{"compound": "InSbS3", "space_group": "Cmc21", "system": "on the lattice of InSbSe3", "method": "HSE06+D3", "mean distance to the closest neighbouring atom [Å]": 2.619, "first-shell ⟨d⟩ at the S site [Å]": 2.774}
{"compound": "O₆Sr₂TiZr", "space_group": "No. 123", "system": "on the lattice of Ca2ZrTiO6", "method": "DFT (r2SCAN)", "mean distance to the closest neighbouring atom [Å]": 2.122, "Sr-site bond length averaged over the 12 nearest neighbours [Å]": 2.827}